Simulation summary

We ran DFT (r2SCAN) on Sr$_2$Mn$_2$O$_4$Se in Pnma, No. 62 and found that its splitting between the top valence band and the next same-spin band is 0.22 eV.
When Rb$_2$NaUBr$_6$ in P2$_1$/c, No. 14 is calculated with r2SCAN+U, the splitting between the top valence band and the next same-spin band is 0.00 eV and the depth of the opposite-spin valence-band top below the VBM is 2.58 eV.
When CuSnTeO$_6$ in C2/c, No. 15 is calculated with DFT (r2SCAN), the splitting between the top valence band and the next same-spin band is 0.00 eV.
We ran DFT (r2SCAN) on CuV$_3$(PO$_4$)$_6$ in R3, No. 146 and found that its splitting between the top valence band and the next same-spin band is 0.00 eV.
We ran r2SCAN+U on NiV$_2$Te$_2$O$_{10}$ in P$\bar{1}$, No. 2 and found that its splitting between the top valence band and the next same-spin band is 0.23 eV.
When RbUOsO$_6$ in Imma, No. 74 is calculated with DFT (r2SCAN), the splitting between the top valence band and the next same-spin band is 0.04 eV.
When LiSr$_2$PuO$_6$ in P2$_1$/c, No. 14 is calculated with DFT (r2SCAN), the splitting between the top valence band and the next same-spin band is 0.01 eV.
When SrV$_2$(PO$_4$)$_2$·2H$_2$O in C2/m, No. 12 is calculated with r2SCAN+U, the splitting between the top valence band and the next same-spin band is 0.21 eV.
When Tl$_2$TcClF$_5$ in I4mm, No. 107 is calculated with DFT (r2SCAN), the splitting between the top valence band and the next same-spin band is 0.00 eV.
When BeVF$_4$ in Cmcm, No. 63 is calculated with r2SCAN+U, the splitting between the top valence band and the next same-spin band is 0.00 eV.
When C$_5$H$_6$MnN$_8$ in Fdd2, No. 43 is calculated with r2SCAN+rVV10, the splitting between the top valence band and the next same-spin band is 0.07 eV.
We ran r2SCAN+U on K$_2$FeP$_2$O$_6$ in C2/m, No. 12 and found that its splitting between the top valence band and the next same-spin band is 0.98 eV.